compound & system & theory & remark & Si 2p binding energy shift with respect to the same atom without the defect [eV] & contribution of initial-state effects to the silicon 2p XPS shift compared with the same atom without the defect [eV] & screening part of the defect-induced Si 2p core-level shift (same atom, with vs. without the defect) [eV] \\
\hline
nitrided SiO2 on the polar faces of 4H-SiC & Si atom (bonded to 1 H at 1.74 Å and 4 C at 1.90 to 1.98 Å; bonded to the added H; 3.2 Å into the 4H-SiC from the interface at the Si face (0001) of 4H-SiC) at interstitial H (charge -1; 2.5 Å into the 4H-SiC from the interface at the Si face (0001) of 4H-SiC) in a stack & PBEsol ΔSCF on HSE06 geometries & atoms' shifts narrowly missed their lab check; one small model of the interface; the frozen core made Si's shifts 12% too large in test molecules & -0.55 & -0.49 & -0.06 \\